DFT results

| Formula | Space group | Case | Functional | Remark | γ<sub>surf</sub> [J/m2] |
|---|---|---|---|---|---|
| Ga2SSe2 | Cm | (010) surface, 7.5 Å film | DFT-LDA | doubtful: it includes the strain energy of another functional's geometry | 0.53 |
| V3SiC | Pnma | (001) surface, 5.6 Å film | vdW-DF3-opt2 | doubtful: it includes the strain energy of another functional's geometry | 3.05 |